crystal; functional; remark; result
amorphous SiO₂–HfO₂ dielectric stack incorporating a layer of Ba–W–O with cation fractions of 50% Ba and 50% W; DFT (r2SCAN); a learned potential made the glass; "change in thickness on adding the layer 3.69 Å; energy per cation with respect to the bulk crystalline oxide -1.15 eV"
amorphous SiO₂–HfO₂ dielectric stack incorporating a layer of Al–Ra–O with cation fractions of 75% Al and 25% Ra; DFT (r2SCAN); a learned potential made the glass; "change in thickness on adding the layer 2.42 Å; energy per cation with respect to the bulk crystalline oxide -0.195 eV"
amorphous SiO₂–HfO₂ dielectric stack incorporating a layer of Ti–Nd–O with cation fractions of 75% Ti and 25% Nd; DFT (r2SCAN); a learned potential made the glass; "change in thickness on adding the layer 2.51 Å; energy per cation with respect to the bulk crystalline oxide -0.063 eV"
amorphous SiO₂–HfO₂ dielectric stack incorporating a layer of In–P–O with cation fractions of 50% In and 50% P; DFT (r2SCAN); a learned potential made the glass; "change in thickness on adding the layer 3.19 Å; energy per cation with respect to the bulk crystalline oxide -0.371 eV"
amorphous SiO₂–HfO₂ dielectric stack incorporating a layer of Ta–Dy–O with cation fractions of 75% Ta and 25% Dy; DFT (r2SCAN); a learned potential made the glass; "change in thickness on adding the layer 3.14 Å; energy per cation with respect to the bulk crystalline oxide 0.031 eV"
amorphous SiO₂–HfO₂ dielectric stack incorporating a layer of Po–Zr–O with cation fractions of 50% Po and 50% Zr; DFT (r2SCAN); a learned potential made the glass; "change in thickness on adding the layer 2.88 Å; energy per cation with respect to the bulk crystalline oxide 0.107 eV"
amorphous SiO₂–HfO₂ dielectric stack incorporating a layer of Sc–Al–O with cation fractions of 75% Sc and 25% Al; DFT (r2SCAN); a learned potential made the glass; "change in thickness on adding the layer 2.08 Å; energy per cation with respect to the bulk crystalline oxide 0.279 eV"
a-SiO₂/a-HfO₂ interface with AcO_x interlayer; DFT (r2SCAN); a learned potential made the glass; "change in thickness on adding the layer 3.35 Å; energy per cation with respect to the bulk crystalline oxide -0.646 eV"
amorphous SiO₂–HfO₂ dielectric stack incorporating a layer of Th–Ti–O with cation fractions of 50% Th and 50% Ti; DFT (r2SCAN); a learned potential made the glass; "change in thickness on adding the layer 2.82 Å; energy per cation with respect to the bulk crystalline oxide 0.351 eV"
amorphous SiO₂–HfO₂ dielectric stack incorporating a layer of In–Sr–O with cation fractions of 75% In and 25% Sr; DFT (r2SCAN); a learned potential made the glass; "change in thickness on adding the layer 2.40 Å; energy per cation with respect to the bulk crystalline oxide -0.026 eV"
amorphous SiO₂–HfO₂ dielectric stack incorporating a layer of Cs–Al–O with cation fractions of 75% Cs and 25% Al; DFT (r2SCAN); a learned potential made the glass; "change in thickness on adding the layer 3.48 Å; energy per cation with respect to the bulk crystalline oxide -1.29 eV"
amorphous SiO₂–HfO₂ dielectric stack incorporating a layer of Lu–W–O with cation fractions of 75% Lu and 25% W; DFT (r2SCAN); a learned potential made the glass; "change in thickness on adding the layer 2.90 Å; energy per cation with respect to the bulk crystalline oxide 0.099 eV"
amorphous SiO₂–HfO₂ dielectric stack incorporating a layer of Al–Ba–O with cation fractions of 50% Al and 50% Ba; DFT (r2SCAN); a learned potential made the glass; "change in thickness on adding the layer 2.52 Å; energy per cation with respect to the bulk crystalline oxide -0.731 eV"
amorphous SiO₂–HfO₂ dielectric stack incorporating a layer of W–Ti–O with cation fractions of 75% W and 25% Ti; DFT (r2SCAN); a learned potential made the glass; "change in thickness on adding the layer 3.91 Å; energy per cation with respect to the bulk crystalline oxide 0.129 eV"
a-SiO₂/a-HfO₂ interface with PoO_x interlayer; DFT (r2SCAN); a learned potential made the glass; change in thickness on adding the layer 3.13 Å
amorphous SiO₂–HfO₂ dielectric stack incorporating a layer of P–Zr–O with cation fractions of 75% P and 25% Zr; DFT (r2SCAN); a learned potential made the glass; "change in thickness on adding the layer 3.62 Å; energy per cation with respect to the bulk crystalline oxide -0.534 eV"
amorphous SiO2/HfO2 with an oxide layer of 50% Ba and 50% Cs; DFT (r2SCAN); a learned potential made the glass; "change in thickness on adding the layer 3.54 Å; energy per cation with respect to the bulk crystalline oxide -1.50 eV"